Computed values

FeCoNi₃ [Cm, no. 8] | PBEsol | mixing energy relative to Fe₂Ni₃ and Co₂Ni₃ in the C2/m structure: -10.07 meV/atom | ν (Hill average): 0.293 | vL (polycrystal): 6.367 km s⁻¹ | transverse elastic wave velocity in the polycrystal: 3.447 km s⁻¹ | elastic-constant Debye temperature TD: 522.1 K